Calculated properties

crystal  system  method  remark  log₁₀(r(Mo(110))/r(hydroxylated SiC)), T = 250 °C  log₁₀(r(Mo(110))/r(hydroxylated SiC)), T = 400 °C  log₁₀(r(Mo(110))/r(hydroxylated SiC)), T = 550 °C
bare Mo(110) versus 4H-SiC(0001), with one OH on each top Si atom  initial uptake of MoO2Cl2 after the inhibitor (dimethylamino)trimethylsilane (100 Pa; a full layer wherever it stays), p_precursor = 10 Pa  transition-state theory on rev-vdW-DF2//r2SCAN+rVV10 (no better than guessing on published processes)  this method missed its lab check on sticking probabilities; first steps on ideal surfaces, not a film's selectivity; this approach missed its lab check on selectivity; uptake on Mo(110) may be too high; uptake on hydroxylated SiC is rough  9.8  9.0  8.4